CuPt-ordered InSb0.5As0.5 (R3m, No. 160), +1.2% biaxial strain in the (0001) plane; DFT (PBEsol); strain component in the direction normal to (0001): -0.745 %